Simulation summary

According to r2SCAN+rVV10, Sr₂OBrCl (space group C2/m) has a V/N of 26.6 Å^3/atom.